Computed values

Calculations on a neutral Te monovacancy in chalcopyrite lithium indium telluride (I-42d) (Te-rich) with r²SCAN+rVV10 yield a defect formation enthalpy ΔHf of 2.2 eV.
Calculations on a neutral O monovacancy in nickel pyrovanadate (P21/c) (O-rich) with r²SCAN+U yield a defect formation enthalpy ΔHf of 3.4 eV.
With r²SCAN+rVV10, we obtain for a neutral O monovacancy in Rb2Pb2O3 (I213) (O-rich) a defect formation enthalpy ΔHf of 3.7 eV.
Calculations on a neutral O monovacancy in hafnon (hafnium silicate) (O-rich) with HSE06 yield a defect formation enthalpy ΔHf of 6.0 eV.
With r²SCAN, we obtain for a neutral Mg monovacancy in Pr4Mg5Ge6 (Cmc21) (Mg-rich) a defect formation enthalpy ΔHf of 1.4 eV.
With r²SCAN, we obtain for a neutral N monovacancy in Mn6N5 (C2/m) (N-rich) a defect formation enthalpy ΔHf of 0.8 eV.
Calculations on a neutral O vacancy in zircon-type LuVO4 (I41/amd) (O-rich) with r²SCAN yield a defect formation enthalpy ΔHf of 5.7 eV.
Calculations on a neutral N vacancy in Zr3N4 (Cmcm) (N-rich) with r²SCAN yield a defect formation enthalpy ΔHf of 1.6 eV.
Calculations on a neutral Ga monovacancy in Ga2TeSe2 (I41md) (Ga-rich) with r²SCAN+rVV10 yield a defect formation enthalpy ΔHf of 3.0 eV.
With r²SCAN, we obtain for a neutral O vacancy in Ni2Co3O8 (C2/m) (O-rich) a defect formation enthalpy ΔHf of 2.4 eV.
Calculations on a neutral N monovacancy in Mo3Al2N (P4132) (N-rich) with r²SCAN yield a defect formation enthalpy ΔHf of 1.3 eV.
Calculations on a neutral Co vacancy in B2 FeCo (Pm-3m) (Co-rich) with r²SCAN yield a defect formation enthalpy ΔHf of 2.0 eV.
With r²SCAN, we obtain for a neutral W vacancy in NiWO4 (P2/c) (W-rich) a defect formation enthalpy ΔHf of 13.4 eV.
Calculations on a neutral Zn vacancy in Cd4ZnTe5 (R3m) (Zn-rich) with r²SCAN yield a defect formation enthalpy ΔHf of 2.6 eV.
Calculations on a neutral O monovacancy in ordered AgIn0.5Al0.5O2 (P2/m) (O-rich) with r²SCAN yield a defect formation enthalpy ΔHf of 3.6 eV.
With HSE06, we obtain for a neutral S monovacancy in LiCd2InS4 (Cm) (S-rich) a defect formation enthalpy ΔHf of 2.2 eV.
With r²SCAN+U, we obtain for a neutral O vacancy in LaFeTeO6 (P-31c) (O-rich) a defect formation enthalpy ΔHf of 3.3 eV.
Calculations on a neutral S monovacancy in Ag2BeSnS4 (I-4) (S-rich) with HSE06+D3 yield a defect formation enthalpy ΔHf of 1.9 eV.
With r²SCAN, we obtain for a neutral N monovacancy in Zr3CdN (Pm-3m) (N-rich) a defect formation enthalpy ΔHf of 4.7 eV.
With r²SCAN+rVV10, we obtain for a neutral Ga vacancy in gamma-GaSe (R3m) (Ga-rich) a defect formation enthalpy ΔHf of 2.5 eV.
With r²SCAN+U, we obtain for a neutral O vacancy in Li5Ni2Fe5O12 (Cm) (O-rich) a defect formation enthalpy ΔHf of 4.2 eV.
With r²SCAN, we obtain for a neutral Sc monovacancy in ScAsS (Pnma) (Sc-rich) a defect formation enthalpy ΔHf of 6.5 eV.
Calculations on a neutral O monovacancy in orthorhombic bismuth ferrite (O-rich) with r²SCAN+U yield a defect formation enthalpy ΔHf of 3.6 eV.
With r²SCAN, we obtain for a neutral O monovacancy in Ba2CaO3 (P-3m1) (O-rich) a defect formation enthalpy ΔHf of 6.0 eV.